Calculated properties

Formula & Symmetry & System & Method & Remark & Specific surface energy [J/m2] \\
\hline
erbium iridium phosphide ErIrP & I4$_{1}$md & (103) surface plane & DFT-r2SCAN & - & 1.62 \\
intermetallic SrCa$_{2}$Ag & Cmcm & (021) surface plane & DFT-r2SCAN & - & 0.52 \\
silver magnesium aluminum selenide AgMg$_{2}$AlSe$_{4}$ & I$\bar{4}$2m & (001) surface plane & DFT-r2SCAN & - & 0.65 \\
As$_{23}$Ir$_{8}$Si & Pm & (010) surface plane & DFT-r2SCAN & - & 1.12 \\
manganese tin carbide Mn$_{3}$SnC & Pm$\bar{3}$m & (100) surface plane & DFT-r2SCAN & - & 1.24 \\
ordered Zr$_{0.5}$Ti$_{0.5}$As & P6$_{3}$mc & (20$\bar{2}$3) surface plane & DFT-r2SCAN & - & 1.38 \\
bismuth telluride Bi$_{3}$Te$_{4}$ & R$\bar{3}$m & (10$\bar{1}$7) surface plane & DFT (LDA) & - & 0.37 \\
silver magnesium gallium telluride AgMgGaTe$_{3}$ & Cm & (010) surface plane & DFT-r2SCAN & - & 0.28 \\
intermetallic Zr$_{6}$Ru$_{7}$Ga$_{17}$ & Fm$\bar{3}$m & (100) surface plane & DFT-r2SCAN & - & 1.77 \\
intermetallic KAg$_{2}$In$_{3}$ & Cmcm & (311) surface plane & DFT-r2SCAN & - & 0.57 \\
W3Al2GeSi3 & C2 & (021) surface & DFT-r2SCAN & - & 2.15 \\
antiperovskite AlNSc$_{3}$ & - & (310) surface plane & DFT-r2SCAN & - & 1.85 \\
intermetallic TbY$_{2}$Pd & Pnma & (010) surface plane & DFT-r2SCAN & - & 1.12 \\
intermetallic Ca$_{3}$Au$_{3}$In & Cmcm & (011) surface plane & DFT-r2SCAN & - & 0.78 \\
LuB$_{12}$ (lutetium dodecaboride) & Fm$\bar{3}$m & (331) surface plane & r2SCAN+rVV10 & - & 3.11 \\
barium calcium germanide BaCaGe & Pnma & (201) surface plane & DFT-r2SCAN & - & 0.64 \\
Cd$_{2}$HgSeTe$_{2}$ & I$\bar{4}$m2 & (116) surface plane & r2SCAN+rVV10 & - & 0.35 \\
S$_{2}$Sb$_{4}$Te & R$\bar{3}$m & (10$\bar{1}$1) surface plane & optB88-vdW & - & 0.47 \\
intermetallic La$_{3}$Ni$_{4}$Al$_{7}$ & C2/m & (112) surface plane, no spin & r2SCAN+rVV10 & - & 1.31 \\
lutetium aluminum carbide LuAl$_{3}$C$_{3}$ & P6$_{3}$/mmc & (20$\bar{2}$1) surface plane & r2SCAN+rVV10 & may be polar & 2.30 \\
bismuth indium telluride BiInTe & P$\bar{3}$m1 & (0001) surface plane & r2SCAN+rVV10 & - & 0.15 \\
CaRh2P2 & I4/mmm & (105) surface & DFT-r2SCAN & - & 0.93 \\
TiTaN & Cmmm & (021) surface & DFT-r2SCAN & - & 2.42 \\
BaBiO$_{6}$SbSr & R3 & (0001) surface plane & DFT-r2SCAN & perhaps lowered by a distortion & 0.81 \\
Ni$_{15}$O$_{32}$Si$_{8}$Zn & C2/m & (11$\bar{1}$) surface plane & r2SCAN+U & - & 1.81 \\
beta-SeTi$_{2}$ & - & (100) surface plane & DFT-r2SCAN & - & 1.17 \\
barium tantalum oxide Ba$_{2}$Ta$_{5}$O$_{9}$ & P4/mmm & (101) surface plane & DFT-r2SCAN & - & 1.58 \\
intermetallic SrAu$_{2}$Zn$_{9}$ & I4$_{1}$/amd & (312) surface plane & DFT-r2SCAN & - & 1.07 \\
Pd4PbSb3 & Imm2 & (121) surface & DFT-r2SCAN & - & 0.76 \\
uranium tungsten carbide UWC$_{2}$ & Pnma & (110) surface plane & DFT-r2SCAN & - & 2.45 \\
GaNb$_{8}$O$_{48}$Sb$_{7}$Ti$_{8}$ & P1 & (1$\bar{1}$0) surface plane & DFT-r2SCAN & - & 0.84 \\
yttrium germanide Y$_{3}$Ge$_{4}$ & Cmcm & (001) surface plane & DFT-r2SCAN & perhaps lowered by a distortion & 0.92 \\